First-principles data

Compound  Symmetry  System  Theory  Theoretical E_gap [eV]
gamma′-Co4N  -  (001) biaxial strain, ε = +2.4%  PBEsol  0.0
Ti3Ru3BP2  P-62m  on the lattice of Sc3Ru3BP2  r²SCAN+SOC  0.0